DFT results

Measurements on CaSiO3 (C2/c) find a density of 2.91 g/cm³ (pseudowollastonite).
Q: What does DFT (r2SCAN) give for two-layer pseudowollastonite (monocalcium silicate) (space group C2/c, #15)?
A: The theoretical density is 2.93 g/cm³, the energy above the lowest-energy combination of other phases is 17 meV per atom and the cohesive energy of the solid is 6.30 eV/atom.